Simulation summary

With r2SCAN, we obtain for Ir2Se3 (iridium(III) selenide) (space group #60) (-1.5% isotropic strain within the (001) plane) a theoretical band gap of 0.53 eV.
With PBE, we obtain for AgLiTa2O6 (space group #65) (in the NaLiTa2O6 lattice) a theoretical band gap of 1.61 eV.
With PBEsol, we obtain for ZrPtSi (space group #129) a theoretical band gap of 0.00 eV.
Experiment gives Ag2O (Pn-3m) a band gap of 1.2 eV. Calculations on cubic Ag2O (space group Pn-3m) with r2SCAN yield a theoretical band gap of 0.24 eV.
With HSE06, we obtain for Li2VNbO6 (space group #38) (in the Li2TaNbO6 lattice) a theoretical band gap of 3.75 eV.
Calculations on PbHgSe2 (space group Cm) with HSE06@PBE yield a theoretical band gap of 1.05 eV.
Calculations on InGa3Se2S2 (space group P3m1) with GW (G0W0 from PBEsol) yield a theoretical band gap of 1.78 eV.
Calculations on Pb2ZrSnO6 (space group #160) with HSE06@PBE yield a theoretical band gap of 4.11 eV.
Calculations on Rh5B4 (space group #194) with AM05 yield a theoretical band gap of 0.00 eV.
Calculations on Pt7Si4 (space group #44) with PBEsol yield a theoretical band gap of 0.00 eV.
With LAK, we obtain for SnSi5 (space group #119) (in the GeSi5 lattice) a theoretical band gap of 0.58 eV.
With HSE06@PBE, we obtain for ordered Ga0.5Al0.5N (space group #156) a theoretical band gap of 4.21 eV.